DFT (r2SCAN) predicts that orthorhombic GaSnF5 (Immm) has a stiffness matrix element C11 of 166 GPa, a stiffness matrix element C12 of 75.8 GPa, a stiffness matrix element C13 of 25.1 GPa, a stiffness matrix element C22 of 100 GPa, a stiffness matrix element C23 of 24.7 GPa and a stiffness matrix element C33 of 223 GPa.